1. amorphous In-Ga-Zn oxide (In:Ga:Zn = 2:1:1), O atom (bonded to 3 In; 3.58 Å from the defect) at an O vacancy holding one H (charge -1; as H on metal; the missing O was bonded to 3 In and 1 Zn; nearest metals Zn at 1.7 Å, In at 1.9 Å, In at 2.0 Å, In at 2.4 Å and Ga at 3.7 Å): DFT-r2SCAN (remark: not checked against measurements; a learned potential made the glass; it may ionize in a larger cell; metals trap two of the electrons, and in HSE06 such forms are almost never as stable as charge +1; without the cell's charged background, about 0.2 eV higher per unit of positive charge; with the core hole its sign may differ) initial-state O 1s binding-energy shift (relative to its element's mean in the defect-free film) -0.66 eV, initial-state O 1s binding-energy shift (relative to the same atom without the defect) -0.33 eV
2. a-In–Ga–Zn–O with cation ratio In:Ga:Zn = 1:4:1, O atom (bonded to 3 Ga; 2.85 Å from the defect) at interstitial H (charge -1; as H on metal; nearest metals Ga at 1.5 Å, Ga at 2.6 Å, Ga at 2.6 Å, In at 2.9 Å and Zn at 3.2 Å): DFT-r2SCAN (remark: not checked against measurements; a learned potential made the glass; usually not the lowest form at this charge; includes a lasting rearrangement of the glass; without the cell's charged background, about 0.2 eV higher per unit of positive charge; with the core hole its sign may differ) initial-state O 1s binding-energy shift (relative to its element's mean in the defect-free film) -0.64 eV, initial-state O 1s binding-energy shift (relative to the same atom without the defect) 0.12 eV
3. amorphous In-Ga oxide (In:Ga = 2:1), O atom (bonded to 3 In and 1 Ga; 3.78 Å from the defect) at an O vacancy (charge +2; the missing O was bonded to 2 In and 1 Ga; nearest metals Ga at 2.0 Å, In at 2.3 Å, In at 2.5 Å, Ga at 2.7 Å and In at 3.0 Å): DFT-r2SCAN (remark: not checked against measurements; a learned potential made the glass; without the cell's charged background, about 0.2 eV higher per unit of positive charge; with the core hole its sign may differ) initial-state O 1s binding-energy shift (relative to its element's mean in the defect-free film) -0.40 eV, initial-state O 1s binding-energy shift (relative to the same atom without the defect) -0.01 eV
4. a-In–Ga–Zn–O with cation ratio In:Ga:Zn = 2:1:3, O atom (bonded to 1 In, 1 Ga and 2 Zn; to 2 In and 2 Zn without the defect; 3.79 Å from the defect) at an O vacancy (charge +2; the missing O was bonded to 1 In and 3 Zn; nearest metals Zn at 1.9 Å, Zn at 2.1 Å, In at 2.5 Å, Zn at 2.6 Å and Zn at 3.1 Å): DFT-r2SCAN (remark: not checked against measurements; a learned potential made the glass; without the cell's charged background, about 0.2 eV higher per unit of positive charge; with the core hole its sign may differ) initial-state O 1s binding-energy shift (relative to its element's mean in the defect-free film) -0.83 eV, initial-state O 1s binding-energy shift (relative to the same atom without the defect) -0.15 eV
5. amorphous In-Zn oxide (In:Zn = 2:1), O atom (bonded to 3 In and 1 Zn; 3.48 Å from the defect) at an O vacancy holding one H (charge +1; as H on metal; the missing O was bonded to 3 In; nearest metals In at 2.0 Å, In at 2.3 Å, In at 3.4 Å, In at 3.6 Å and In at 3.8 Å): DFT-r2SCAN (remark: not checked against measurements; a learned potential made the glass; without the cell's charged background, about 0.2 eV higher per unit of positive charge; with the core hole its sign may differ) initial-state O 1s binding-energy shift (relative to its element's mean in the defect-free film) 0.50 eV, initial-state O 1s binding-energy shift (relative to the same atom without the defect) 0.10 eV
6. Ga-Zn-O in the amorphous phase (Ga:Zn at. ratio 2:1), O atom (bonded to 1 Ga and 2 Zn; 2.53 Å from the defect) at an O vacancy with one H 2.5 Å away (charge -1; as H on metal; the missing O was bonded to 2 Ga and 2 Zn; the metals nearest to the vacant site are Zn at 1.6 Å, Ga at 2.1 Å, Ga at 2.2 Å, Zn at 2.4 Å and Ga at 3.6 Å): DFT-r2SCAN (remark: not checked against measurements; a learned potential made the glass; metals trap two of the electrons; without the cell's charged background, about 0.2 eV higher per unit of positive charge; with the core hole its sign may differ) initial-state O 1s binding-energy shift (relative to its element's mean in the defect-free film) -0.69 eV, initial-state O 1s binding-energy shift (relative to the same atom without the defect) -0.38 eV
7. In-Zn-O in the amorphous phase (In:Zn at. ratio 1:2), O atom (bonded to 2 In and 2 Zn; 3.01 Å from the defect) at an O vacancy (charge +2; the missing O was bonded to 2 In and 2 Zn; nearest metals Zn at 2.2 Å, In at 2.5 Å, In at 2.6 Å, Zn at 2.7 Å and Zn at 3.1 Å): DFT-r2SCAN (remark: not checked against measurements; a learned potential made the glass; without the cell's charged background, about 0.2 eV higher per unit of positive charge; with the core hole its sign may differ) initial-state O 1s binding-energy shift (relative to its element's mean in the defect-free film) 0.32 eV, initial-state O 1s binding-energy shift (relative to the same atom without the defect) 0.20 eV
8. amorphous In-Ga oxide (In:Ga = 1:1), O atom (bonded to 2 In and 1 Ga; 3.91 Å from the defect) at interstitial H (charge -1; as a hydroxyl; nearest metals In at 2.4 Å, Ga at 2.6 Å, In at 2.8 Å, Ga at 3.1 Å and Ga at 3.3 Å): DFT-r2SCAN (remark: not checked against measurements; a learned potential made the glass; metals trap two of the electrons, and in HSE06 such forms are almost never as stable as charge +1; without the cell's charged background, about 0.2 eV higher per unit of positive charge; with the core hole its sign may differ) initial-state O 1s binding-energy shift (relative to its element's mean in the defect-free film) -0.08 eV, initial-state O 1s binding-energy shift (relative to the same atom without the defect) -0.29 eV